DFT results

MS1 run on Ag2TeS2Se (#36) finished: m_e* = 1.13 m₀
rev-vdW-DF2 run on AlAuNiZr, thin (10-10)-oriented layer, ~11 Å thick finished: computed energy band gap = 0.00 eV
DFT-r2SCAN run on RhV (#65), (100) slab, 14.4-Å-thick slab finished: workfunction = 4.59 eV
N12 run on CdTe (cadmium telluride) (#59), (100) slab, 11.5-Å-thick slab finished: VBM depth below vacuum = 5.15 eV [lab value: CdTe (F-43m): ionisation energy = 5.78 eV]
DFT-PBEsol run on NiCuSrF6 (#5), neutral fluorine self-interstitial, 27-atom simulation cell finished: net μ_spin per cell = 10 μB, maximum local spin moment = 1.818 μB
DFT-PBEsol run on VTi3C3N (R3m) finished: mean atomic volume = 9.4 A^3/atom
DFT-r2SCAN run on Al8Cu3Ag2 (#65) finished: lattice parameter along the a axis = 8.237 Å, lattice parameter b = 12.32 Å, unit-cell parameter c = 4.121 Å
DFT-r2SCAN run on WS3 (tungsten trisulfide) (#129) finished: elastic constant C11 = 104.8 GPa, elastic constant C12 = 48.86 GPa, elastic constant C13 = 5.13 GPa, elastic constant C33 = 12.44 GPa, elastic constant C44 = 0.11 GPa
DFT-PBEsol run on NiMg4O5 (#12), (100) slab, 17.1-Å-thick slab finished: maximum local spin moment = 1.548 μB
r2SCAN+rVV10+SOC run on ordered Sn0.5Ge0.4Si0.1 (#5), lead at the tin position (site 4 of 5), 1 in every 15 substituted finished: DOS within ~0.4 eV of E_F = 0.081 states/eV per atom
DFT-PBEsol run on güggenite (Cu2MgO3) finished: DOS within ~0.4 eV of E_F = 0.351 states/eV per atom
DFT-r2SCAN run on SrBaSeTe (#160), (11-20) slab, 4.6-Å-thick slab finished: ⟨d_NN⟩ = 3.034 Å, slab thickness between the outermost nuclei = 2.746 Å, shortest nearest-neighbor distance = 2.935 Å